Calculated properties

a Si vacancy with 3 N in place of 3 C beside it near the interface of nitrided SiO2 on the polar faces of 4H-SiC (Si-face 4H-SiC(0001)/nitrided SiO2 interface 1, 3.2 Å on the 4H-SiC side) was studied in TASK (remark: one site in one model; the same calculation in HSE06 missed its lab check), where its ε(+1/0) − E_VBM, 4H-SiC equals 0.95 eV and its ε(0/-1) − E_VBM, 4H-SiC equals 1.13 eV.